crystal  system  theory  remark  result
CH₃C(O)CHC(CH₂)O/Ru(0001)  -  RPBE//rev-vdW-DF2  the same calculation in rev-vdW-DF2 missed its lab check  reaction energy to form it from the gases CH₄, H₂O and H₂ 6.33 eV
Cl on O's site in amorphous InGaZnO4 of low density (4.75 g/cm³)  at an O site originally bonded to Ga at 1.83 Å, Zn at 2.00 Å, In at 2.06 Å, Fermi level at the conduction band minimum, against ½Cl2 and ½O2  r2SCAN  a learned potential made the glass; not checked against measurements; one site in one model; the ion has left its site, so it's more like an interstitial near a neutral vacancy  E^f (q = -1) 2.39 eV
CHC(C)O/Mo(321)  -  RPBE//rev-vdW-DF2  the same calculation in rev-vdW-DF2 missed its lab check  reaction energy to form it from the gases CH₄, H₂O and H₂ 3.47 eV
Rh(cod) adsorbed on Rh(111)  cod: 1,5-cyclooctadiene  rev-vdW-DF2  this method missed its lab check  E_f [reference phases: Rh(s), CH₄(g), H₂(g)] 6.74 eV